NiZn3Fe8O16 (Pmm2) by PBE+U => magnetization M 0.07 μB per atom
HfVP2 (Imm2) by GGA-PBEsol => magnetization M 0.00 μB per atom
CoRh (P$\bar{6}$m2, #187) by GGA-PBEsol => magnetization M 1.16 μB per atom
MnFeO$_{3}$ (R3c, #161) by GGA-PBEsol (remark: not the ground state) => magnetization M 1.40 μB per atom
B31 MnP, under uniaxial strain of +3% in the [010] direction, other dimensions fixed by GGA-PBE => magnetization M 0.73 μB per atom [expt.: unstrained MnP (B31, Pnma): saturation moment per atom = 0.6 μB (2S per Mn from saturation magnetization)]
EuSrHfZrO$_{6}$ (F$\bar{4}$3m, #216) by GGA-PBE => magnetization M 0.70 μB per atom
MnSbO$_{3}$ (C2/c, #15), ferromagnetic by HSE => magnetization M 0.80 μB per atom
MoReTe$_{4}$ (P$\bar{6}$m2, #187) by GGA-PBE => magnetization M 0.14 μB per atom
HfNi$_{2}$Al$_{2}$ (Pbcm, #57) by GGA-PBE => magnetization M 0.00 μB per atom
Cr$_{2}$F$_{5}$ (C2/c, #15), -1.5% strain applied along the [010] axis by revPBE => magnetization M 1.00 μB per atom
CsLi$_{2}$FeO$_{3}$ (Pmmn, #59) by PBE+U => magnetization M 0.00 μB per atom
Cr$_{2}$SiO$_{4}$ (Fddd, #70), +1.5% strain applied along the [001] axis by LDA => magnetization M 0.00 μB per atom
AgCrS$_{2}$ (R3m, #160), +0.75% strain applied along the [1$\bar{1}$00] axis by GGA-PBEsol => magnetization M 0.75 μB per atom
B2 NiGa (Pm-3m), on the lattice of NiAl by revTPSS => magnetization M 0.00 μB per atom
FePb$_{2}$TaO$_{6}$ (Pmna, #53) by GGA-PBEsol (remark: not the ground state) => magnetization M 0.39 μB per atom
MnPtCo$_{2}$ (P4mm, #99) by revPBE => magnetization M 1.70 μB per atom
Bi$_{2}$Cr$_{2}$Al$_{2}$O$_{9}$ (Pbam, #55) by r²SCAN => magnetization M 0.00 μB per atom
Ba2CaFeO4 (Pmmm), on the lattice of Sr2CaFeO4 by GGA-PBEsol => magnetization M 0.40 μB per atom
Nb$_{2}$TiVO$_{8}$ (Pmmm, #47) by GGA-PBE => magnetization M 0.21 μB per atom
TaNb$_{2}$MoCo$_{8}$ (R3m, #160), (0001) in-plane biaxial strain of +2% by GGA-PBEsol => magnetization M 0.14 μB per atom
ordered CuMnP$_{0.5}$As$_{0.5}$ (P4mm, #99) by WC => magnetization M 0.00 μB per atom
Fe$_{3}$Co$_{2}$Ni (Cmmm, #65), (010) in-plane biaxial strain of +1.5% by GGA-PBE => magnetization M 2.07 μB per atom
Sr$_{2}$TiRuO$_{6}$ (P4/mmm, #123), (001) in-plane biaxial strain of +0.8% by GGA-PBEsol (remark: doubtful) => magnetization M 0.05 μB per atom
MnFeTe2 (P-3m1) by RPBE => magnetization M 1.81 μB per atom
Ni3Sn (R-3m) by GGA-PBE => magnetization M 0.27 μB per atom
CaFe$_{4}$Sb$_{12}$ (Im$\bar{3}$, #204) by RPBE => magnetization M 0.11 μB per atom
AlVTe4, sheet by GGA-PBE (remark: not the ground state) => magnetization M 0.17 μB per atom
TaVS$_{5}$ (Pmm2, #25) by GGA-PBE => magnetization M 0.05 μB per atom
La2CoHfO6 (Fm-3m) by r²SCAN (remark: not the ground state) => magnetization M 0.30 μB per atom
NiP$_{2}$GeSe$_{6}$ (C2, #5) by r2SCAN+rVV10 => magnetization M 0.20 μB per atom
CoRhNiAl$_{3}$ (P4mm, #99) by BLYP => magnetization M 0.07 μB per atom
YCrSnO$_{5}$ (P$\bar{1}$, #2) by PBE+U => magnetization M 0.00 μB per atom